Computed values

Crystal  Space group  Case  Functional  Remark  Result
Rh  #225  free-standing 0.76 nm thick (100) film, 4 layers of atoms, upper face decorated with ordered hydrogen adatoms (6.9 nm⁻²), J ∥ [011], T = 300 K  r2SCAN  not checked against measurements; magnetic here, unlike the bulk, perhaps spuriously; functionals differ widely on its moments  ballistic conductance divided by width (G_b/W) 14.4 G₀/nm; specific ballistic conductance G_b/A 1.47 ×10¹⁵ S/m²; ballistic conductance per area normalized to the bulk value 0.635; conductivity ratio σ/σ_bulk assuming equal, constant relaxation times 0.399; G↑/(G↑ + G↓) in the ballistic limit (↑ = majority spin) 37 %; ballistic conductance normalized to the clean-film value in the same crystallographic direction 0.847
β-brass (CuZn)  Pm-3m  averaged over orientations, single crystal with fully diffuse surfaces  RPBE + a Boltzmann size-effect model  not checked against measurements; its bulk resistivity comes from a calculation that missed its lab check  295 K resistivity of a square nanowire, 5 nm × 5 nm cross-section 19.5 micro-ohm cm; 295 K resistivity of a square nanowire, 10 nm × 10 nm cross-section 12.2 micro-ohm cm; 295 K resistivity of a square nanowire, 20 nm × 20 nm cross-section 8.46 micro-ohm cm; 295 K resistivity of a square nanowire, 50 nm × 50 nm cross-section 6.27 micro-ohm cm
amorphous Al2O3 with 7.2 OH/nm²  -  reaction O-H* + MoCl5 → O-MoCl4* + HCl at a full inhibitor layer of hexafluoroacetylacetone (enol) (bound by Hhfac + OH* → C5HO2F6* + H2O; 2.7 per nm²), less one molecule per cell,, lateral cell area 1.11 nm², under 10 Pa of gas  transition-state theory on HSE06-D3(BJ)//r2SCAN+rVV10  not checked against measurements; one patch of a glass that a learned potential made; the slab has a lower form; with estimated vibrations  Arrhenius E_a of the reaction from the adsorbed state at 400 °C 0.61 eV; log10[k(400 °C)/s⁻¹] for the adsorbed precursor state reacting 8.7; lg of the reactive collision probability at the surface at 400 °C -4.7
amorphous phase of In-Ga-Zn-O with 10:1:1 cation stoichiometry  -  O atom (bonded to 4 In; 1.81 Å from the defect) at an O vacancy holding one H (charge +1; as H on metal; the missing O was bonded to 4 In; nearest metals In at 2.1 Å, In at 2.2 Å, In at 2.3 Å, In at 2.6 Å and In at 3.5 Å)  LAK on r2SCAN geometries  such values missed their lab check; a learned potential made the glass; the sign means little, as η is near 1  ¹⁷O quadrupole coupling C_Q (eQV_zz/h) -2.29 MHz
amorphous InGaZnO4 of low density (5.24 g/cm³)  -  Zn atom (bonded to 4 O; 1.93 Å from the defect) at an O vacancy (charge 0; the missing O was bonded to 2 Ga and 1 Zn; nearest metals Ga at 1.5 Å, Ga at 1.6 Å, Zn at 1.9 Å, Zn at 3.1 Å and Ga at 3.7 Å)  HSE06 on r2SCAN geometries  such values missed their lab check; a learned potential made the glass  ⁶⁷Zn quadrupole coupling C_Q (eQV_zz/h) -21.1 MHz
adsorbate-free Ir(111) surface  -  ordered monolayer of the thiol C4H10S (R-SH → RS* + ½ H2, R = butyl), molecules packed at 4.49 per nm², 2 to a cell  rev-vdW-DF2  this kind of calculation missed its lab check; such changes were mostly too negative  ΔΦ -2.12 eV
Al2O3 on cation-terminated In0.5Ga0.5As(001)  -  As vacancy (charge +1; 1.9 Å into the In0.5Ga0.5As from the interface; nearest its centre are In at 2.3 Å, Ga at 2.6 Å and In at 3.1 Å) in a stack  PBEsol on HSE06 geometries  atoms' shifts narrowly missed their lab check; one small model of the interface; the alloy is an ordered stand-in  defect-induced initial-state ΔE_B(O 1s) for one atom at a distance of 3.5 Å from the defect center -0.21 eV; defect-induced initial-state ΔE_B(As 3d) for one atom at a distance of 3.8 Å from the defect center -0.43 eV; defect-induced initial-state ΔE_B(As 3d) for one atom at a distance of 4.0 Å from the defect center 0.04 eV; defect-induced initial-state ΔE_B(As 3d) for one atom at a distance of 4.1 Å from the defect center 0.22 eV; defect-induced As 3d XPS binding energy shift in the initial-state approximation, averaged over 2 atoms located 4.2 Å from the center of the defect 0.21 eV; defect-induced initial-state ΔE_B(O 1s) for one atom at a distance of 4.2 Å from the defect center -0.23 eV
Al  #225  Cr on Al's site at the 1/2⟨110⟩ edge dislocation, dislocation with b = 1/2⟨110⟩ lying along ⟨112⟩ in the (111) slip plane, defect–image distance 9.8 Å along the line  PBEsol  -  nearest-neighbor distance of Cr at the dislocation core 2.58 angstrom; Löwdin Q(Cr), core site 0.44 e; Hirshfeld-projected atomic moment of chromium at the dislocation core 0.83 μB; distance r from the core center, most stable site 4.7 angstrom; Voronoi excess volume of its most favourable core site before segregation -1.9 %
Si(100)-(2×1):H with one H per dimer atom  -  reaction Si-H* + EtOH → Si-OEt* + H2 (EtOH = ethanol), 1.18 nm² supercell  HSE06-D3(BJ)//r2SCAN+rVV10  r2SCAN+rVV10 missed its lab check on barriers  energy barrier with respect to the adsorbed state 1.47 eV; TS energy relative to separated reactants 1.14 eV
(0001) face of 4H-SiC with each surface silicon capped by a single hydrogen atom  -  band of the antisymmetric C-H stretch of CH3 bonded to Si (6 modes per cell) at the reacting site after the step Si-H* + SiMe3(NMe2) → Si-SiMe3* + HNMe2, cell area 1.0 nm²  rev-vdW-DF2  the product may have lower forms  intensity-weighted ⟨ν̃_harm⟩ 3011 cm^-1
InEt3 adsorbed on bare β-Ga2O3(010)  -  undissociated, 0.73 molecules/nm²  rev-vdW-DF2//r2SCAN+rVV10  not checked against measurements; partly dissociated, with a bond stretched by over 18%; the surface is metastable, as it has a lower form; at best metastable, as a reacted form is lower in r2SCAN+rVV10; a bond of the surface opens  energy of adsorption, negative when adsorption is favorable -2.30 eV
AsH3 adsorbed on the (0001) face of β-Si3N4 carrying 6.0 × 10¹⁴ cm⁻² OH and 6.0 × 10¹⁴ cm⁻² NH  -  undissociated, 0.67 molecules/nm²  r2SCAN+rVV10  not checked against measurements; the surface is metastable, as it has a lower form  energy of adsorption, negative when adsorption is favorable -0.30 eV
amorphous TiO2 with 4.1 OH/nm²  -  reaction O-H* + Ru(cymene)(chd) → O-Ru(chd)(cymene·H)* (Ru(cymene)(chd) = (1,3-cyclohexadiene)(p-cymene)ruthenium), lateral cell area 1.46 nm², under 10 Pa of gas  transition-state theory on r2SCAN+rVV10  this method missed its lab check on sticking probabilities; a lower path may exist; one patch of a glass that a learned potential made; with estimated vibrations  base-10 logarithm of the Arrhenius A factor for reaction from the adsorbed precursor state in s⁻¹ at 250 °C 11.7; log10[k(250 °C)/s⁻¹] for the adsorbed precursor state reacting -2.2
a-Ga-Zn-O (cation ratio Ga:Zn = 5:1)  -  Zn atom (bonded to 3 O and 1 H; to 4 O without the defect; 1.84 Å from the defect) at an O vacancy holding one H (charge +1; as H on metal; the missing O was bonded to 2 Ga and 2 Zn; nearest metals Ga at 1.9 Å, Zn at 2.0 Å, Zn at 2.3 Å, Ga at 2.4 Å and Ga at 3.2 Å)  LAK on r2SCAN geometries  such values missed their lab check; a learned potential made the glass  ⁶⁷Zn quadrupole coupling C_Q (eQV_zz/h) 38.7 MHz
single Pd adatom on a pseudomorphic Pd monolayer on Cu(111)  -  -  transition-state theory on r2SCAN+rVV10  not checked against measurements; the adatom is metastable, as it's lower once it enters or rearranges the surface; a lower route may have been missed; the added element's arrangement is assumed; the prefactor is assumed, and may be tenfold off  per-path rate constant for hopping in the lowest-barrier direction at 25 °C 2.7e+09 s⁻¹; per-path rate constant for hopping in the lowest-barrier direction at 100 °C 1.6e+10 s⁻¹; per-path rate constant for hopping in the lowest-barrier direction at 250 °C 1.3e+11 s⁻¹; per-path rate constant for hopping in the lowest-barrier direction at 400 °C 4.5e+11 s⁻¹
gas-phase dissociative ionization e⁻ + Nb(NtBu)(OH)3 → Nb(NtBu)(OH)2⁺ + OH + 2 e⁻  -  -  r2SCAN-D4//ωB97X-D3(BJ)  not checked against measurements  thermodynamic energy threshold E_thr at 0 K 11.67 eV
bare TiN(100)  -  reaction [C5H4N]* + Hf(NMe2)4 → NMe2* + [C5H4N]Hf(NMe2)3* (Hf(NMe2)4 = tetrakis(dimethylamido)hafnium) at a full inhibitor layer of pyridine (bound by pyridine → C5H4N* + ½ H2; 4.5 per nm²), 1.78 nm² cell, gas at 10 Pa  transition-state theory on r2SCAN+rVV10  not checked against measurements; from a constrained structure, not a true saddle; the final products' energy is unknown; with estimated vibrations  log10 of the net rate per site in s⁻¹ at 150 °C, for this reaction in the absence of competing ones -66.7; log10 of the net rate per site in s⁻¹ at 250 °C, for this reaction in the absence of competing ones -55.4; log10 of the net rate per site in s⁻¹ at 350 °C, for this reaction in the absence of competing ones -47.7
O atom elimination from PtOCl2 upon gas-phase electron capture to leave the PtCl2⁻ anion  -  -  B2GP-PLYP-D3(BJ)//ωB97X-D3(BJ)  not checked against measurements; a ground state's spin is unsure  thermodynamic energy threshold E_thr at 0 K -1.00 eV
bare monoclinic-phase HfO2 (-111) substrate  -  Hf atom (bonded to 4 N, and to 2 O of the surface) of intact adsorbed Hf(NMe2)4, surface coverage 0.76 nm⁻²  r2SCAN ΔSCF on r2SCAN+rVV10 geometries  its lab check passed, but had no case like this; less sure for a transition metal in a compound  XPS chemical shift of Hf 4f7/2 from the substrate component -0.98 eV; Hf 4f7/2 XPS shift due to initial-state effects, measured from the substrate's own peak -0.99 eV; final-state relaxation term in BE(Hf 4f7/2) − BE(substrate Hf 4f7/2) 0.01 eV
Al-substituted m-phase ZrO2 (P21/c) with an Al cation fraction of 6.25% and a compensating O-vacancy fraction of 1.56%  -  Zr30Al2O63 SQS supercell, one configuration, matched to the polar phase's (001) plane at +3% biaxial strain, own lowest-energy orientation  LDA  not checked against measurements  calculated band-gap energy (counting any defect levels) 3.58 eV
an O vacancy near the interface of amorphous HfO2 on amorphous InGa3Zn2O8  -  6.3 Å into the amorphous InGa3Zn2O8 from interface 2, at a site bonded to 3 Ga + 1 Zn, Fermi level at the VBM of amorphous InGa3Zn2O8, against O2 molecules  HISS  one site in one model; not checked against measurements  ΔE_f, charge state +1 1.79 eV; ΔE_f, charge state 0 4.20 eV
hydroxylated monoclinic ZrO2(-111), with 4.5 bridging OH per nm²  -  surface O atom (bonded to H and Zr, and to Mo of the adsorbate; 0.8 Å above the adsorbate-free surface's top heavy atom) beside intact adsorbed MoO2Cl2, coverage 0.75 per nm²  HSE06 ΔSCF on r2SCAN+rVV10 geometries  its lab check passed, but had no case like this; a bond of the surface opens  O 1s core-electron binding energy (CEBE) from the adsorbate-free substrate's vacuum level on a scale anchored to one measured line 536.19 eV; XPS chemical shift of O 1s from the substrate component 1.55 eV
SrCu2Si2 (strontium copper silicide)  #139  (110)-oriented single crystal, current direction [1-11], completely diffuse boundary scattering at the surfaces  r2SCAN + a Boltzmann size-effect model  not checked against measurements; its bulk resistivity comes from a calculation that missed its lab check  resistivity at 295 K for a film thickness of 5 nm 17.9 micro-ohm cm; resistivity at 295 K for a film thickness of 10 nm 13.4 micro-ohm cm; resistivity at 295 K for a film thickness of 20 nm 11.0 micro-ohm cm
bare Mo(110) slab  -  surface Mo atom (bonded to H and 10 Mo; level with the adsorbate-free surface's top heavy atom; one of 4 alike) beside the adsorbed product of the step H2 → H* + H* (H2 dissociates at a bond to H), surface coverage 0.89 nm⁻²  PBEsol ΔSCF on r2SCAN+rVV10 geometries  the product may have lower forms  Mo 3d5/2 binding energy (referenced to the Fermi level, calibrated to one measured line) 227.73 eV; XPS chemical shift of Mo 3d5/2 from the substrate component -0.17 eV